First-principles data

Task: estimate the rev-vdW-DF2 on r²SCAN+rVV10 geometries result for the reaction Si-O + H2O → Si-OH + H-O of one molecule with one Si-O bond in Na₂Si₂O₅ (amorphous) (for one 1.57 Å Si–O bond chosen for a low-energy transition state, attacked Si bonded to 4 O, leaving O bonded to 1 Si and 3 Na at 119°, 119° and 120° to that bond) (remark: the same calculation in r2SCAN+rVV10 missed its lab check on reaction energies; a learned potential made the glass; other bonds change too; the search is unsure in glasses with a metal; the attacked bond doesn't fully break).
Answer: product-state energy with the free molecule plus empty glass as the zero of energy (negative = more stable) -0.23 eV

Q: What does r²SCAN+rVV10 give for the reaction Al-O + H2O → Al-OH + H-O of one molecule with one Al-O bond in amorphous HfAl2O5 (at one 1.77 Å bond picked as typical, with the attacked Al bonded to 4 O, and the leaving O to 2 Al and 1 Hf at angles of 113° and 142° to the bond) (remark: this method missed its lab check on reaction energies; a learned potential made the glass; other bonds change too; the search is unsure in glasses with a metal; the attacked bond doesn't fully break)?
A: The product-state energy with the free molecule plus empty glass as the zero of energy (negative = more stable) is 0.41 eV.

Task: estimate the rev-vdW-DF2 result for the reaction CNC(CH₃)NCHO* + O* → CNC(CH₃)NCO* + OH* on the Ir(111) surface (remark: not checked against measurements).
Answer: reaction energy E_rxn, non-interacting separate adsorbates 0.02 eV

Task: estimate the HSE06-D3(BJ)//r²SCAN+rVV10 with a ωB97M-V cluster correction result for the reaction SiCl2(g) → SiCl2* (addition to dangling bonds; the Si atom bridges the two sites) at the two atoms of the upper terrace's last dimer (bare Si and bare Si) on otherwise H-saturated Si(001)(2×1) containing rebonded SB steps (periodic surface cell, 4.73 nm²) (remark: not checked against measurements).
Answer: reaction energy from separated reactants to product -2.54 eV